Calculated properties

Task: estimate the PBE0-D3(BJ)//ωB97X-D3(BJ) result for the product complex of the gas-phase abstraction WO2Cl2 + H → WO2Cl + HCl (doublet) (remark: not checked against measurements; strong spin-orbit coupling is left out).
Answer: ΔH(298 K) relative to separated reactants -12.5 kJ mol⁻¹

Task: estimate the scalar-relativistic LDA result for a pair of neutral Be and Mo atoms in vacuum (lowest state found, impact parameter b = 0, vs. Ecm) (remark: not checked against measurements).
Answer: minimum interatomic separation R_min in a collision at 1000 eV 0.3522 Å and minimum interatomic separation R_min in a collision at 3000 eV 0.2108 Å

Q: What does DLPNO-CCSD(T)/CBS//B3LYP-D4 plus ωB97M-V/SMD solvation give for the breaking of the B–O bond in the [B(OH)F2-OSiH3]⁻ cluster model of borosilicate glass by aqueous HF2⁻ (dissociative route in 1 M etchant with 3 extra explicit solvent waters) (remark: this method missed its lab check; continuum solvation is poor at so high a charge; rough, as its top isn't a saddle)?
A: The ΔG‡ at 25 °C (maximum rise in G from the reactants or any prior minimum) is 88.9 kJ mol⁻¹ and the log10 of the Eyring rate constant per bond (s⁻¹) at 25 °C and 1 M etchant is -2.8.

Q: What does hybrid DFT (HSE06) give for interstitial O in amorphous In-Ga oxide (In:Ga = 1:1) (at a site where it rests at charge 0 as a peroxide ion, with O bonded to Ga at 1.92 Å, In at 2.27 Å, and O bonded to Ga at 1.91 Å, Ga at 2.05 Å) (remark: a learned potential made the glass; not checked against measurements, and a related check on crystals missed; a single hole may be bound too weakly; one site in one model)?
A: The correlation energy U including structural relaxation is -0.92 eV.

Q: What does DFT (r2SCAN) give for an O atom (bonded to 3 In and 1 Ga; 2.61 Å from the defect) at an O vacancy holding one H (charge +1; as H on metal; the missing O was bonded to 1 In and 3 Zn; nearest metals Zn at 1.9 Å, Zn at 2.0 Å, In at 2.0 Å, Zn at 2.8 Å and Zn at 3.3 Å) in amorphous InGaZnO4 (remark: such values missed their lab check; a learned potential made the glass; includes a lasting rearrangement of the glass)?
A: The nuclear quadrupole coupling constant C_Q of ¹⁷O is -2.69 MHz and the asymmetry parameter η of the electric field gradient tensor is 0.75.

Q: What does optB88-vdW//rev-vdW-DF2 give for the reaction TiCpCl* → TiCl* + (Cp)* on Si-terminated C49-TiSi2(021) (axes a < c < b) (remark: this method puts whole depositions too far uphill; the surface itself rearranges)?
A: The reaction energy E_rxn, non-interacting separate adsorbates is 1.06 eV.

Q: What does optB88-vdW//rev-vdW-DF2 give for the reaction CH4* → CH3* + H* on Al-terminated RuAl(100) (remark: the same calculation in rev-vdW-DF2 missed its lab check)?
A: The transition-state energy relative to the adsorbed reactant is 1.56 eV and the energy of the activated complex relative to the reactant in the gas phase is 1.41 eV.

Q: What does RPBE//r²SCAN+rVV10 give for the reaction HCl(g) → HCl(surface, split or whole) on initially clean m-ZrO2(-111) with an adsorbed HCl density of 3.0 × 10¹⁴ cm⁻² (A = 1.33 nm² per surface cell) (remark: not checked against measurements)?
A: The average reaction energy from zero to this coverage is -1.00 eV and the mean energy of reaction for raising the coverage from 1.5 per nm² to this value is -0.83 eV.